Calculated properties

formula  case  theory  remark  binding energy of occupied level 18, counted from the highest, with levels of like energy grouped [eV]  binding energy of occupied level 19, counted from the highest, with levels of like energy grouped [eV]  binding energy of occupied level 20, counted from the highest, with levels of like energy grouped [eV]  binding energy of occupied level 21, counted from the highest, with levels of like energy grouped [eV]  binding energy of occupied level 22, counted from the highest, with levels of like energy grouped [eV]
gaseous PCl2(NHtBu)  name: (tert-butylamino)dichlorophosphine  G0W0@ωB97X-D3(BJ)//ωB97X-D3(BJ)  not checked against measurements  22.9  24.6  24.9  26.1  28.8